Rh2PtSn2 (space group Cmc2_1) / r2SCAN meta-GGA / density of states at the Fermi energy: 0.42 per eV per atom
VAlB4 (space group Immm) / r2SCAN meta-GGA / density of states at the Fermi energy: 0.21 per eV per atom
Ni2CuSi4 (space group R-3m) / r2SCAN meta-GGA / density of states at the Fermi energy: 0.23 per eV per atom
Pd7GaP2 (space group I4/mmm) / r2SCAN meta-GGA / density of states at the Fermi energy: 0.37 per eV per atom
Mg2Pt2Sn (space group Immm) / r2SCAN meta-GGA / density of states at the Fermi energy: 0.35 per eV per atom
Sc2MnIr3Si4 (space group P-4m2) / r2SCAN meta-GGA / density of states at the Fermi energy: 0.53 per eV per atom
Au6ZnGe (space group I4/mmm) / r2SCAN meta-GGA / density of states at the Fermi energy: 0.29 per eV per atom
NpPtGa5 (space group P4/mmm) / r2SCAN meta-GGA / density of states at the Fermi energy: 0.38 per eV per atom
Sr2CoPtO6 (space group P21/c) / r²SCAN+U / density of states at the Fermi energy: 0.38 per eV per atom
La3Pd7Ag2 (space group R-3m) / r2SCAN meta-GGA / density of states at the Fermi energy: 0.48 per eV per atom
Ag3Sn (space group I4/mmm) / r2SCAN meta-GGA / density of states at the Fermi energy: 0.30 per eV per atom
Zr5Sn3 (space group P63/mcm) / r2SCAN meta-GGA / density of states at the Fermi energy: 0.49 per eV per atom